## Hf₂InC MAX phase (space group P6₃/mmc, No. 194), geometry optimized at the r²SCAN level
HSE06 results
ρ₀λ product along a (constant mean free path approximation): 15.3 ×10⁻¹⁶ Ω m²
ρλ along the c axis at constant λ: 65.3 ×10⁻¹⁶ Ω m²
ratio λ/⟨σ⟩ of mean free path to direction-averaged conductivity (constant λ): 20.6 ×10⁻¹⁶ Ω m²

## Rh (space group Fm-3m), r2SCAN structure
LAK results
product of bulk resistivity and electron mean free path, ρ₀λ, for constant mean free path: 3.20 ×10⁻¹⁶ Ω m²